Relaxed structures from a DFT study of interstitial Cu at the Sb core of the 30° Shockley partial in AlSb (F-43m)

They can include metastable forms and reference structures, such as a clean host or a free molecule. Learned potentials proposed many of the starting structures, and made any amorphous part.

The defect in the dipole's cell (Al288CuSb288, charge -2, net moment 1 μB), relaxed in r2SCAN:
577
Lattice="23.3494 -21.4254 1.0394 22.1577 21.4254 -0.9375 0 0 17.4789" pbc="T T T"
Sb 13.61 10.238 -0.409
Al 16.151 11.122 -0.269
Al 31.303 11.171 -0.318
Sb 18.724 6.673 -0.222
Sb 26.314 6.676 -0.181
Al 21.252 7.558 -0.182
Al 28.827 7.57 -0.236
Sb 21.229 10.234 -0.193
Sb 28.799 10.242 -0.235
Al 23.755 11.122 -0.184
Sb 16.181 13.806 -0.237
Al 18.721 14.693 -0.156
Al 26.284 14.684 -0.169
Al 26.384 4.003 -0.124
Sb 23.761 13.797 -0.141
Sb 18.787 17.37 -0.06
Sb 26.3 17.36 -0.085
Al 16.486 0.423 0.044
Al 21.325 18.278 -0.029
Al 29.268 -3.116 0.246
Al 14.104 -3.141 0.283
Sb 34.464 -3.908 0.412
Cu 6.637 1.849 0.423
Al 11.672 -6.732 0.549
Al 34.445 -6.614 0.517
Sb 11.635 -4.089 0.571
Sb 9.147 -7.601 0.663
Al 6.687 -3.287 0.755
Al 37.025 -3.066 0.91
Sb 6.84 -0.594 1.051
Al 4.354 0.424 1.062
Sb 44.865 -0.465 1.179
Al 42.377 0.448 1.239
Sb 4.562 3.17 1.302
Sb 37.189 -0.406 1.369
Al 7.227 4.103 1.423
Sb 7.232 6.756 1.477
Al 37.576 4.082 1.619
Sb 37.619 6.741 1.66
Al 9.811 7.551 1.681
Sb 12.416 2.995 1.813
Sb 35.068 3.261 1.81
Al 32.585 7.629 1.807
Sb 32.571 10.286 1.837
Al 12.348 11.17 1.751
Al 14.94 3.951 1.937
Sb 14.898 6.645 1.856
Sb 30.094 6.684 1.939
Al 17.432 7.549 1.949
Sb 17.425 10.233 1.928
Al 30.156 4.008 2.002
Sb 22.528 6.673 2.01
Al 25.048 7.562 2.004
Sb 25.019 10.236 1.998
Al 19.959 11.123 1.989
Al 27.538 11.129 1.959
Sb 19.98 13.803 2.031
Sb 27.539 13.8 2.003
Sb 32.739 -0.451 2.116
Sb 20.078 3.111 2.051
Sb 27.652 3.11 2.065
Al 22.594 3.999 2.07
Al 22.511 14.698 2.054
Sb 22.567 17.377 2.146
Al 25.095 18.292 2.134
Sb 17.77 -0.46 2.236
Sb 25.305 -0.457 2.21
Al 12.561 0.301 2.156
Al 20.257 0.44 2.207
Al 27.812 0.438 2.175
Sb 20.394 -18.297 2.399
Al 22.914 -17.387 2.36
Sb 22.985 -14.712 2.441
Al 25.513 -13.822 2.449
Al 22.989 -6.687 2.442
Sb 22.93 -4.014 2.365
Al 17.87 -3.131 2.384
Al 25.448 -3.127 2.372
Al 17.971 -13.802 2.506
Sb 17.977 -11.134 2.532
Sb 25.546 -11.145 2.479
Al 28.077 -10.257 2.526
Al 20.492 -10.246 2.481
Sb 20.472 -7.575 2.46
Sb 28.071 -7.579 2.494
Al 15.427 -6.701 2.535
Sb 15.375 -4.037 2.466
Sb 30.564 -4.01 2.473
Al 33.089 -3.075 2.527
Al 30.605 -6.688 2.574
Al 35.051 0.722 2.618
Sb 33.168 -11.176 2.676
Al 12.942 -10.287 2.665
Sb 12.934 -7.636 2.697
Sb 35.716 -7.556 2.734
Al 10.43 -3.126 2.796
Al 7.896 -6.723 2.869
Al 38.266 -6.703 2.977
Sb 7.924 -4.06 2.953
Sb 38.322 -4.023 3.07
Al 40.885 -3.147 3.173
Sb 3.076 -0.443 3.239
Al 8.162 0.422 3.211
Al 0.581 0.452 3.294
Sb 41.137 -0.476 3.407
Al 38.644 0.399 3.51
Sb 10.52 -0.601 3.551
Sb 8.469 3.103 3.583
Sb 38.797 3.1 3.754
Al 11.074 3.886 3.922
Sb 11.069 6.601 3.894
Al 36.366 7.62 3.864
Al 33.866 4.186 4.006
Sb 33.827 6.824 3.999
Al 13.604 7.538 4.013
Sb 13.611 10.239 3.96
Al 31.31 11.145 4.046
Sb 18.724 6.671 4.147
Al 28.831 7.571 4.13
Sb 28.798 10.239 4.133
Al 16.149 11.129 4.102
Sb 16.174 13.815 4.136
Sb 16.267 3.087 4.156
Sb 31.424 3.111 4.174
Al 18.784 3.993 4.218
Al 26.381 3.999 4.243
Sb 26.317 6.673 4.187
Al 21.251 7.559 4.187
Sb 21.231 10.235 4.175
Al 23.757 11.127 4.186
Sb 23.768 13.803 4.228
Al 18.715 14.696 4.219
Al 26.291 14.702 4.201
Al 31.519 0.415 4.325
Sb 23.872 3.108 4.266
Sb 18.773 17.374 4.321
Sb 26.336 17.378 4.289
Al 21.312 18.279 4.346
Sb 14.024 -0.486 4.375
Sb 21.536 -0.453 4.401
Sb 29.021 -0.459 4.405
Al 16.498 0.415 4.408
Al 24.035 0.437 4.386
Sb 24.162 -18.292 4.536
Al 21.655 -3.125 4.54
Al 19.14 -17.399 4.6
Al 26.702 -17.395 4.617
Sb 26.782 -14.716 4.632
Al 21.727 -13.82 4.635
Sb 24.259 -7.579 4.636
Al 19.206 -6.687 4.646
Sb 19.148 -4.018 4.572
Sb 26.73 -4.02 4.581
Al 29.254 -3.121 4.623
Sb 19.21 -14.72 4.674
Al 29.321 -13.82 4.72
Sb 21.749 -11.144 4.663
Sb 29.357 -11.136 4.725
Al 24.273 -10.254 4.66
Al 16.718 -10.248 4.728
Sb 16.697 -7.583 4.713
Al 26.786 -6.694 4.665
Al 14.111 -3.145 4.656
Sb 14.212 -11.153 4.831
Al 31.904 -10.256 4.84
Sb 31.916 -7.559 4.783
Sb 34.48 -3.908 4.776
Al 11.683 -6.78 4.909
Al 34.451 -6.615 4.884
Sb 11.655 -4.145 4.917
Sb 9.149 -7.622 5.03
Al 6.696 -3.123 5.163
Al 35.108 0.722 5.233
Al 37.063 -3.101 5.259
Sb 6.808 -0.441 5.351
Al 4.338 0.454 5.444
Sb 44.82 -0.462 5.568
Al 42.322 0.446 5.641
Sb 37.417 -0.474 5.719
Sb 4.634 3.123 5.72
Al 7.202 4.002 5.776
Sb 7.245 6.687 5.86
Al 37.601 4.085 5.957
Sb 37.626 6.744 6.027
Al 9.802 7.535 6.049
Sb 35.111 3.237 6.134
Al 12.344 11.167 6.12
Sb 12.406 3.016 6.161
Sb 14.899 6.648 6.223
Al 32.579 7.636 6.213
Sb 32.569 10.289 6.224
Al 14.935 3.954 6.3
Al 30.146 4.012 6.34
Sb 30.088 6.686 6.31
Al 17.433 7.549 6.316
Sb 17.426 10.231 6.295
Al 27.534 11.122 6.328
Sb 20.081 3.111 6.422
Sb 27.643 3.11 6.435
Al 22.597 3.998 6.441
Sb 22.528 6.672 6.378
Al 25.048 7.559 6.371
Sb 25.016 10.232 6.366
Al 19.959 11.119 6.358
Sb 19.981 13.797 6.397
Sb 27.529 13.79 6.371
Al 22.509 14.694 6.421
Sb 32.955 -0.391 6.47
Al 12.659 0.341 6.519
Sb 22.564 17.37 6.51
Al 25.09 18.281 6.493
Sb 17.785 -0.46 6.601
Sb 25.275 -0.46 6.6
Al 20.27 0.441 6.574
Al 27.771 0.437 6.575
Al 22.906 -17.389 6.736
Sb 22.925 -4.016 6.74
Al 25.442 -3.129 6.746
Sb 20.381 -18.298 6.77
Sb 22.984 -14.713 6.812
Al 25.514 -13.82 6.822
Sb 25.548 -11.141 6.846
Sb 20.469 -7.574 6.836
Al 22.987 -6.688 6.815
Sb 15.386 -4.04 6.834
Sb 30.588 -3.987 6.838
Al 17.879 -3.131 6.752
Al 17.976 -13.799 6.874
Sb 17.978 -11.132 6.905
Al 20.492 -10.244 6.854
Al 28.081 -10.248 6.9
Sb 28.081 -7.568 6.864
Al 15.433 -6.705 6.906
Al 30.617 -6.671 6.941
Al 33.12 -3.041 6.885
Sb 33.168 -11.188 7.047
Al 12.948 -10.307 7.038
Sb 12.948 -7.663 7.061
Sb 35.711 -7.558 7.106
Al 10.423 -3.262 7.133
Al 7.884 -6.737 7.23
Sb 7.894 -4.082 7.314
Al 38.258 -6.701 7.357
Sb 38.303 -4.018 7.466
Al 40.864 -3.136 7.554
Sb 10.457 -0.665 7.572
Sb 3.064 -0.461 7.596
Al 8.069 0.419 7.574
Al 0.588 0.456 7.651
Sb 41.046 -0.458 7.821
Al 38.544 0.476 7.964
Sb 8.475 3.075 7.96
Sb 38.779 3.151 8.138
Al 36.367 7.608 8.239
Al 11.074 3.876 8.29
Al 33.864 4.061 8.349
Sb 11.07 6.594 8.263
Sb 13.61 10.238 8.328
Sb 33.852 6.729 8.358
Al 13.602 7.538 8.38
Al 31.3 11.161 8.417
Sb 16.265 3.095 8.522
Sb 31.388 3.136 8.533
Sb 18.726 6.675 8.516
Al 28.826 7.564 8.503
Sb 21.231 10.236 8.546
Sb 28.796 10.235 8.502
Al 16.151 11.123 8.469
Sb 16.18 13.806 8.502
Al 31.603 0.474 8.614
Sb 23.872 3.108 8.639
Al 18.784 3.997 8.585
Al 26.383 4.001 8.616
Sb 26.312 6.673 8.559
Al 21.253 7.56 8.557
Al 23.756 11.127 8.555
Sb 23.765 13.802 8.597
Al 18.719 14.692 8.583
Al 26.287 14.702 8.568
Sb 29.096 -0.449 8.741
Sb 18.783 17.369 8.679
Sb 26.329 17.375 8.653
Al 21.321 18.277 8.71
Sb 14.038 -0.474 8.751
Sb 21.512 -0.454 8.788
Al 16.509 0.424 8.764
Al 24.011 0.436 8.772
Sb 24.161 -18.29 8.905
Al 26.7 -17.385 8.93
Sb 19.14 -4.017 8.95
Sb 26.74 -4.012 8.948
Al 21.648 -3.125 8.914
Al 19.14 -17.392 8.976
Sb 19.209 -14.714 9.047
Sb 26.781 -14.707 9.004
Al 21.728 -13.818 9.006
Sb 21.752 -11.142 9.034
Al 24.276 -10.253 9.029
Sb 24.265 -7.577 9.005
Al 19.199 -6.688 9.022
Al 26.791 -6.687 9.032
Al 14.116 -3.142 9.012
Al 29.268 -3.116 8.986
Al 29.327 -13.832 9.076
Sb 29.359 -11.145 9.092
Al 16.711 -10.253 9.102
Sb 16.689 -7.586 9.091
Sb 14.202 -11.157 9.218
Al 31.901 -10.257 9.205
Sb 31.912 -7.56 9.152
Sb 34.464 -3.909 9.151
Al 11.691 -6.812 9.262
Al 34.445 -6.614 9.256
Sb 11.681 -4.187 9.269
Sb 9.145 -7.613 9.394
Al 6.688 -3.124 9.527
Al 37.025 -3.066 9.649
Sb 6.768 -0.441 9.748
Al 4.3 0.46 9.801
Sb 44.854 -0.467 9.925
Al 42.37 0.447 9.982
Sb 37.192 -0.406 10.11
Sb 4.612 3.132 10.061
Al 7.192 3.987 10.133
Sb 7.242 6.678 10.225
Al 37.576 4.081 10.363
Sb 37.619 6.741 10.41
Al 9.796 7.536 10.411
Sb 12.426 3.042 10.543
Al 32.587 7.629 10.547
Al 12.344 11.166 10.488
Sb 35.068 3.262 10.551
Sb 14.906 6.666 10.591
Sb 32.571 10.286 10.575
Al 14.948 3.979 10.669
Al 30.157 4.009 10.743
Sb 22.526 6.671 10.75
Sb 30.094 6.685 10.68
Al 17.44 7.557 10.687
Al 25.046 7.56 10.744
Sb 17.428 10.239 10.667
Sb 25.016 10.232 10.736
Al 19.961 11.125 10.728
Al 27.535 11.123 10.696
Sb 27.531 13.791 10.736
Sb 10.351 -0.653 10.845
Sb 20.074 3.111 10.792
Sb 27.652 3.111 10.805
Al 22.592 3.997 10.811
Sb 19.979 13.803 10.77
Al 22.509 14.697 10.791
Sb 32.741 -0.451 10.856
Al 12.752 0.385 10.922
Al 27.812 0.439 10.917
Sb 22.562 17.373 10.884
Al 25.09 18.282 10.858
Sb 17.738 -0.453 10.992
Sb 25.305 -0.456 10.956
Al 20.235 0.44 10.958
Sb 20.387 -18.298 11.137
Al 22.907 -17.389 11.099
Sb 22.93 -4.014 11.109
Al 17.867 -3.125 11.129
Al 25.448 -3.126 11.114
Sb 22.987 -14.713 11.18
Al 17.971 -13.802 11.247
Al 25.514 -13.818 11.189
Sb 25.545 -11.141 11.217
Al 20.492 -10.245 11.223
Sb 20.472 -7.574 11.204
Sb 28.072 -7.577 11.232
Al 22.989 -6.686 11.183
Sb 15.37 -4.027 11.207
Sb 30.565 -4.01 11.213
Sb 17.977 -11.134 11.276
Al 28.078 -10.254 11.262
Al 15.42 -6.694 11.279
Al 30.606 -6.687 11.312
Al 33.09 -3.075 11.267
Sb 33.166 -11.187 11.412
Al 12.939 -10.274 11.421
Al 10.412 -3.213 11.422
Al 35.054 0.723 11.358
Sb 12.924 -7.618 11.462
Sb 35.715 -7.559 11.473
Al 7.886 -6.735 11.597
Al 38.264 -6.705 11.716
Sb 7.902 -4.081 11.668
Sb 38.321 -4.024 11.81
Al 40.884 -3.148 11.913
Al 8.197 0.409 11.913
Sb 3.059 -0.459 11.976
Al 0.575 0.453 12.039
Sb 41.139 -0.478 12.152
Al 38.646 0.396 12.253
Sb 8.491 3.077 12.317
Sb 38.796 3.096 12.495
Sb 11.072 6.615 12.628
Al 36.363 7.632 12.611
Al 11.075 3.907 12.658
Al 33.868 4.189 12.746
Sb 33.827 6.827 12.74
Sb 13.612 10.245 12.699
Al 13.608 7.545 12.751
Al 16.151 11.132 12.841
Al 31.315 11.15 12.783
Sb 16.256 3.104 12.895
Sb 31.426 3.113 12.914
Sb 18.723 6.673 12.888
Sb 26.319 6.675 12.926
Al 21.251 7.558 12.928
Al 28.832 7.576 12.87
Sb 21.231 10.234 12.915
Sb 28.801 10.246 12.871
Al 23.757 11.126 12.925
Sb 16.174 13.818 12.876
Al 26.292 14.696 12.936
Sb 23.871 3.109 13.006
Al 18.782 3.995 12.958
Al 26.381 4 12.983
Sb 23.768 13.801 12.966
Al 18.716 14.697 12.958
Sb 26.335 17.371 13.017
Sb 21.524 -0.453 13.145
Sb 29.025 -0.457 13.144
Al 24.028 0.438 13.127
Al 31.522 0.416 13.065
Sb 18.774 17.374 13.061
Al 21.313 18.279 13.083
Sb 13.935 -0.47 13.181
Al 16.431 0.434 13.152
Sb 24.153 -18.292 13.274
Al 19.137 -17.4 13.339
Al 26.692 -17.388 13.276
Sb 19.142 -4.015 13.316
Sb 26.732 -4.019 13.32
Al 21.65 -3.124 13.281
Sb 19.211 -14.721 13.414
Sb 26.778 -14.709 13.372
Al 21.728 -13.821 13.372
Al 29.321 -13.823 13.429
Sb 21.751 -11.145 13.403
Al 24.273 -10.252 13.397
Sb 24.261 -7.578 13.375
Al 19.202 -6.685 13.388
Al 26.787 -6.692 13.402
Al 14.092 -3.136 13.386
Al 29.257 -3.12 13.363
Sb 29.358 -11.138 13.457
Al 16.716 -10.243 13.469
Sb 16.691 -7.577 13.455
Sb 31.917 -7.56 13.521
Sb 34.481 -3.909 13.516
Sb 14.206 -11.137 13.587
Al 31.903 -10.258 13.574
Al 11.649 -6.68 13.643
Al 34.451 -6.616 13.623
Sb 11.597 -4.011 13.661
Sb 9.149 -7.615 13.758
Al 6.698 -3.15 13.885
Al 37.063 -3.102 13.999
Al 35.109 0.722 13.973
Sb 6.852 -0.473 14.058
Al 4.374 0.445 14.144
Sb 44.827 -0.463 14.317
Al 42.326 0.444 14.387
Sb 4.613 3.123 14.408
Al 7.162 4.018 14.448
Sb 37.417 -0.476 14.461
Sb 7.24 6.698 14.578
Al 37.602 4.083 14.696
Sb 37.628 6.742 14.764
Al 9.799 7.539 14.78
Sb 12.403 3.04 14.904
Sb 35.112 3.238 14.874
Al 12.345 11.167 14.86
Al 14.936 3.969 15.046
Sb 14.9 6.659 14.964
Sb 30.09 6.692 15.049
Al 32.581 7.645 14.953
Sb 17.427 10.235 15.035
Sb 32.568 10.301 14.966
Al 30.147 4.017 15.08
Sb 22.528 6.672 15.119
Al 17.435 7.553 15.058
Al 25.049 7.561 15.111
Sb 25.02 10.235 15.105
Al 19.962 11.122 15.097
Al 27.539 11.128 15.068
Sb 19.984 13.799 15.137
Sb 27.538 13.799 15.109
Sb 32.957 -0.391 15.21
Sb 20.077 3.112 15.162
Sb 27.645 3.113 15.174
Al 22.595 3.997 15.181
Al 22.513 14.696 15.158
Sb 22.568 17.373 15.248
Al 25.096 18.28 15.217
Sb 17.742 -0.454 15.336
Sb 25.278 -0.46 15.335
Al 12.582 0.372 15.334
Al 20.241 0.439 15.31
Al 27.773 0.439 15.312
Sb 20.376 -18.299 15.51
Al 22.898 -17.391 15.466
Sb 22.982 -14.714 15.549
Sb 22.927 -4.017 15.478
Al 17.862 -3.125 15.491
Al 25.443 -3.129 15.484
Al 17.977 -13.799 15.611
Al 25.509 -13.811 15.551
Sb 17.98 -11.132 15.642
Sb 25.546 -11.135 15.584
Al 20.494 -10.245 15.591
Al 28.08 -10.245 15.628
Sb 20.471 -7.575 15.572
Sb 28.082 -7.566 15.6
Al 15.42 -6.693 15.643
Al 22.988 -6.688 15.553
Sb 15.365 -4.028 15.57
Sb 30.59 -3.987 15.577
Al 33.121 -3.04 15.624
Al 30.619 -6.671 15.679
Sb 33.166 -11.185 15.785
Al 12.932 -10.25 15.777
Sb 12.912 -7.589 15.802
Sb 35.711 -7.558 15.847
Al 10.418 -3.081 15.92
Al 7.901 -6.741 15.964
Sb 7.937 -4.083 16.019
Al 38.259 -6.701 16.098
Sb 38.304 -4.018 16.207
Al 40.865 -3.137 16.294
Sb 3.113 -0.46 16.322
Al 8.105 0.401 16.264
Al 0.62 0.45 16.39
Sb 10.49 -0.542 16.627
Sb 41.046 -0.459 16.563
Sb 8.491 3.153 16.633
Al 38.544 0.475 16.705
Sb 38.781 3.149 16.878
Sb 11.061 6.604 17.003
Al 36.365 7.614 16.968
Al 11.133 3.893 17.07
Al 33.864 4.063 17.088
Sb 33.852 6.732 17.097
Al 13.603 7.537 17.125
Sb 16.262 3.094 17.263
Sb 31.388 3.137 17.272
Al 18.781 3.995 17.327
Al 31.603 0.475 17.352
Sb 23.873 3.109 17.377
Sb 14.007 -0.479 17.511
Sb 21.513 -0.455 17.51
Sb 29.097 -0.449 17.478
Al 24.012 0.437 17.503
Sb 24.154 -18.292 17.637
Al 26.681 -17.375 17.604
Al 21.645 -3.126 17.649
Al 19.141 -17.393 17.717
Sb 26.774 -14.702 17.733
Al 21.728 -13.818 17.743
Sb 24.266 -7.577 17.745
Sb 19.137 -4.018 17.68
Sb 26.741 -4.013 17.686
Sb 19.21 -14.715 17.785
Al 29.314 -13.815 17.783
Sb 21.754 -11.143 17.772
Sb 29.356 -11.133 17.825
Al 16.711 -10.252 17.836
Al 24.277 -10.252 17.769
Sb 16.687 -7.585 17.82
Al 19.197 -6.688 17.754
Al 26.792 -6.688 17.771
Sb 14.199 -11.149 17.936
Al 31.901 -10.254 17.943
Sb 31.912 -7.558 17.892
